{"formula": "Cs2Zn3SnAs4 (cesium zinc tin arsenide)", "sg": "#72", "xc": "HSE06 hybrid DFT", "theoretical bandgap [eV]": 0.53}